MnAl (Pm-3m, no. 221), W on the Al site, W doping level: 25% by r2SCAN+SOC (remark: doubtful: the run may have ended in a false, metastable or unconverged electronic or spin state) -> DOS within ~0.4 eV of E_F 0.660 states/eV per atom, net spin magnetization integrated over the cell 5.011 Bohr magnetons, largest local magnetic moment (spin contribution) 1.454 Bohr magnetons
Ba2Nb5O9 (P4/mmm), Au substituting for Nb (5-fold site), 1 in 10 by LDA -> DOS within ~0.4 eV of E_F 0.147 states/eV per atom
Pt4Ni4Ge5Si3 (Cm, no. 8) by r²SCAN -> DOS within ~0.4 eV of E_F 0.307 states/eV per atom
ZrNb7Ni (Imm2) by PBEsol -> DOS within ~0.4 eV of E_F 1.054 states/eV per atom, ΔH_mix relative to Zr8Ni (I4/mmm) and Nb8Ni (I4/mmm) 31.07 meV per atom
Ba2Al3 (P-1, no. 2), Zn on the Al site (site 1 of 2), sublattice concentration 1/18 by PBEsol -> DOS within ~0.4 eV of E_F 0.635 states/eV per atom
A15 Mo3Al (Pm-3n, no. 223) by r2SCAN-L -> DOS within ~0.4 eV of E_F 0.450 states/eV per atom
PdNi7 (P4/mmm, no. 123), Pt on the Ni site (site 3 of 4), Pt doping level: 3.57% by PBEsol -> DOS within ~0.4 eV of E_F 1.503 states/eV per atom, spin polarisation of the electronic states near the Fermi level -61.69 %, net spin magnetization integrated over the cell 18.39 Bohr magnetons, largest local magnetic moment (spin contribution) 0.733 Bohr magnetons
TiIrCoAl (F-43m, no. 216), Fe on the Ir site, sublattice concentration 1/8 by PBEsol -> DOS within ~0.4 eV of E_F 0.480 states/eV per atom, net spin magnetization integrated over the cell 6.985 Bohr magnetons, largest local magnetic moment (spin contribution) 0.840 Bohr magnetons
RuCu8Al3 (P3m1, no. 156) by r²SCAN -> DOS within ~0.4 eV of E_F 0.364 states/eV per atom
La5Pd2Ga (Fmmm), neutral Ga vacancy, 32-atom cell by HISS (remark: doubtful: the average over energy may be far from the value at the Fermi level itself, and can even change the other way) -> DOS within ~0.4 eV of E_F 0.823 states/eV per atom
La3Ir3Ga2 (P21/m, no. 11), neutral Ir monovacancy (8-fold site), 32-site supercell by r2SCAN+SOC -> DOS within ~0.4 eV of E_F 0.660 states/eV per atom
ZrTiSi (P31m, no. 157), Ge on the Si site (next to 6 Ti and 3 Zr), sublattice concentration 1/9 by PBEsol -> DOS within ~0.4 eV of E_F 0.793 states/eV per atom